Calculated properties

r2SCAN ΔSCF on r2SCAN+rVV10 geometries predicts that a surface Mo atom (bonded to 2 O and 10 Mo, and to S of the adsorbate; 1.1 Å below the adsorbate-free surface's top heavy atom) beside reacted MeSH (split into CH3S (on Mo) and H (on Mo)) on Mo(110), with half a layer of O in threefold hollows (2×1) (coverage 0.89 per nm²) (remark: its lab check passed, but had no case like this; other products may be lower) has a BE(Mo 3d5/2) relative to the Fermi edge with single-line experimental calibration of 228.32 eV, a Mo 3d5/2 BE shift from the substrate signal of 0.43 eV, an initial-state Mo 3d5/2 chemical shift referenced to the substrate signal of 0.51 eV and a final-state (screening) contribution to the Mo 3d5/2 binding energy shift from the substrate line of -0.08 eV.